Computed values

Task: estimate the PET-OMat-S (machine-learned potential) result for Mg2ZnS3 [Cc].
Answer: V/N 22.1 A^3/atom

Q: What does RS-DDH give for BaPbSe2 [R-3m]?
A: The computed minimum direct band gap is 2.252 eV.

Q: What does DD-r2SCANH give for CdZn5S4Te2 [Cm]?
A: The computed band gap E_g is 2.20 eV.

Task: estimate the HSEsol result for Ru3CdAl4 [Pmmm].
Answer: computed band gap E_g 0.00 eV

Task: estimate the AM05 result for Ta8AlGaGe2 [P422] (+1.2% biaxial strain in the (001) plane).
Answer: density of states N(E) averaged over approximately E_F ± 0.4 eV 0.614 states/eV per atom

Q: What does PBEsol+U give for 3R-CuGaO2 (at 5 GPa)?
A: The average high-frequency dielectric constant is 5.202, the isotropically averaged refractive index n(λ → ∞) is 2.281 and the birefringence Δn (n_e − n_o) is -0.166.

Task: estimate the GGA-PBEsol result for Zr3TiZn2N2 [Pm].
Answer: incompressibility 140 GPa

Q: What does HSE give for CuZnGaSe3 [Cm]?
A: The computed minimum direct band gap is 1.171 eV.

Task: estimate the r²SCAN result for Cr5S4 [I4/m] (remark: not the ground state; doubtful).
Answer: lowest zone-center optical phonon frequency (negative if imaginary) 95.33 cm⁻¹

Task: estimate the GGA-PBEsol result for VAu [P4/nmm] (remark: without LO-TO splitting).
Answer: highest Γ-point phonon frequency 223 cm⁻¹

Q: What does mBEEF give for NbMoSi2 [P3m1] (remark: doubtful: it includes the strain energy of another functional's geometry)?
A: The formation energy per atom is -0.23 eV per atom.

Task: estimate the HSE result for GaAl2PAs2 [Immm] (remark: without LO-TO splitting).
Answer: highest Γ-point phonon frequency 287 cm⁻¹

Task: estimate the HISS result for Hf2CuIn [P4/mmm].
Answer: Debye temperature (elastic) 229.8 K

Task: estimate the r²SCAN result for BaCaCO3F2 [P63/mmc].
Answer: V/N 13.4 A^3/atom

Task: estimate the GGA-PBEsol result for K3SbTe3 [R3m] (remark: doubtful).
Answer: total (electronic + ionic) dielectric constant 9.7

Q: What does r2SCAN+D3(BJ) give for InGaAlVAs4 [Pm] (+2.4% uniaxial strain along [100])?
A: The V/N is 24.3 A^3/atom.

Q: What does MACE-MPA-0 (machine-learned potential) give for Ti3ZnAl2 [P4/mmm]?
A: The V/N is 15.9 A^3/atom.

Task: estimate the r2SCAN+D3(BJ)-ATM result for TiTe2S [P21/m].
Answer: V/N 24.1 A^3/atom

Q: What does LDA give for Sr2NF [R-3m]?
A: The total (electronic + ionic) dielectric constant is 23.3.

Q: What does GGA-PBEsol give for Ti2BC [Amm2]?
A: The formation energy per atom is -0.81 eV per atom.

Task: estimate the r²SCAN result for CsCl-type HfRh.
Answer: density of states N(E) averaged over approximately E_F ± 0.2 eV 0.860 states/eV per atom and mean Fermi speed 5.800 10⁵ m/s

Q: What does SevenNet-0 (machine-learned potential) give for Nb3W3Mo3MnFe2 [Imm2]?
A: The transverse elastic wave velocity in the polycrystal is 1.872 km/s and the Debye temperature (elastic) is 254.5 K.

Task: estimate the r2SCAN+SOC result for Pd4CuGaAs [P4/mmm].
Answer: formation energy per atom -0.42 eV per atom

Q: What does GGA-PBEsol give for BaPdO3 [P63mc]?
A: The G_Hill is 28.10 GPa, the E_Hill is 74.27 GPa, the elastic tensor component C11 is 118.9 GPa, the elastic tensor component C12 is 42.68 GPa and the elastic tensor component C13 is 27.72 GPa.

Task: estimate the LDA result for Rb2CrF5 [P4/mmm] (+1.5% biaxial strain in the (001) plane).
Answer: total magnetic moment per atom 0.00 μB per atom

Task: estimate the PET-OMAD-S (machine-learned potential) result for GaAl3SbAs3 [R3m] (-2.4% uniaxial strain along [1-100]).
Answer: lowest zone-center optical phonon frequency (negative if imaginary) 42.94 cm⁻¹

Q: What does r²SCAN give for Cu3As2O8 [P-1] (remark: not the ground state)?
A: The computed band gap E_g is 0.85 eV.

Q: What does vdW-DF3-opt1 give for Pb2Cd2S3Te [Pm]?
A: The directional harmonic mean hole mass ⟨1/m_h*⟩⁻¹ is 0.522 m_e.

Q: What does GGA-PBEsol give for HgMg3Te2Se2 [Amm2]?
A: The formation energy per atom is -0.78 eV per atom.

Task: estimate the vdW-DF result for Si2CGe [Pmm2] (-0.75% uniaxial strain along [010]).
Answer: density of states N(E) averaged over approximately E_F ± 0.2 eV 0.063 states/eV per atom, E_strained − E_unstrained 0.462 meV per atom and σ_uniaxial (tensile > 0) -1.333 GPa

Q: What does GW (G0W0 from r2SCAN) give for YAlN2 [P3m1] (+3% uniaxial strain along [1-100])?
A: The computed minimum direct band gap is 3.327 eV.

Q: What does r2SCAN+SOC give for NbV2 [I41/amd]?
A: The density of states N(E) averaged over approximately E_F ± 0.4 eV is 1.305 states/eV per atom.